KRuO4 [I41/a], Rb substituting for K, 1 in 4 by HSE -> near-Fermi-level density of states (DOS, window half-width ≈ 0.4 eV) 0.006 states/eV per atom, net spin magnetization integrated over the cell 4 Bohr magnetons, max. atomic spin moment ms 0.446 Bohr magnetons
NiAs-type PtSn, point defect Fe_Pt, sublattice concentration 1/16 by AM05 -> near-Fermi-level density of states (DOS, window half-width ≈ 0.4 eV) 0.413 states/eV per atom, spin polarization near the Fermi level -13.27 %, max. atomic spin moment ms 2.111 Bohr magnetons
Pt2Ni4Al5Ga [I4mm], dopants on mutually distant sites by r2SCAN+rVV10 -> near-Fermi-level density of states (DOS, window half-width ≈ 0.4 eV) 0.391 states/eV per atom
antiperovskite Ni3InN, point defect P_N, 25% P substitution by vdW-DF-cx -> near-Fermi-level density of states (DOS, window half-width ≈ 0.4 eV) 0.469 states/eV per atom
Pt6PdNi [P4/mmm], neutral point defect V_Pt (next to 4 Ni and 8 Pt), 32-site supercell by GGA-PBEsol -> near-Fermi-level density of states (DOS, window half-width ≈ 0.4 eV) 1.409 states/eV per atom, spin polarization near the Fermi level -16.54 %, net spin magnetization integrated over the cell 6.905 Bohr magnetons, max. atomic spin moment ms 0.826 Bohr magnetons
HfIr3B4 [P-3], neutral point defect V_Hf, 48-site supercell by rev-vdW-DF2 -> near-Fermi-level density of states (DOS, window half-width ≈ 0.4 eV) 0.193 states/eV per atom
Ti3Mo3PtAl [R3], point defect Ga_Al, sublattice concentration 1/4 by r²SCAN -> near-Fermi-level density of states (DOS, window half-width ≈ 0.4 eV) 0.875 states/eV per atom
TiWMoAl9 [Fmm2], neutral point defect V_Al (next to 8 Al, 2 Mo and 2 Ti), 36-site supercell by r²SCAN -> near-Fermi-level density of states (DOS, window half-width ≈ 0.4 eV) 0.243 states/eV per atom
Pd4Al7Co [Amm2], middle dopant pair by r²SCAN (remark: doubtful) -> near-Fermi-level density of states (DOS, window half-width ≈ 0.4 eV) 0.425 states/eV per atom, spin polarization near the Fermi level -13.10 %, net spin magnetization integrated over the cell 3.631 Bohr magnetons, pair interaction energy (negative = attractive) -0.105 eV
Sc5TeSe5 [P-1], point defect Br_Se (site 3 of 3), sublattice concentration 1/15 by r2SCAN+SOC -> near-Fermi-level density of states (DOS, window half-width ≈ 0.4 eV) 0.498 states/eV per atom
martensitic NbCo2Sn, neutral point defect V_Sn (14-fold site), 32-site supercell by r²SCAN -> near-Fermi-level density of states (DOS, window half-width ≈ 0.4 eV) 0.280 states/eV per atom, spin polarization near the Fermi level 76.63 %, net spin magnetization integrated over the cell 19.97 Bohr magnetons, max. atomic spin moment ms 1.396 Bohr magnetons
AuCu3 [P63/mmc], neutral Cu-on-Au antisite, 24-atom cell by SCAN (remark: doubtful) -> near-Fermi-level density of states (DOS, window half-width ≈ 0.4 eV) 0.318 states/eV per atom